Computed values

According to hybrid DFT (HSE06), Fe₆GeIn (space group P4/mmm) (remark: doubtful: it relaxed to a cell whose proportions differ from the given one's by over 8%) has a near-Fermi-level density of states (DOS, window half-width ≈ 0.2 eV) of 0.347 states/eV per atom, an electron spin polarization in an energy window around EF of -24.60 % and a highest spin magnetic moment among all atomic sites of 3.075 μ_B.
According to r2SCAN+D3(BJ), Au₂CaSn₂Y (space group P3̄m1) (in the unit cell of CaYCu₂Sn₂) has a near-Fermi-level density of states (DOS, window half-width ≈ 0.2 eV) of 0.458 states/eV per atom.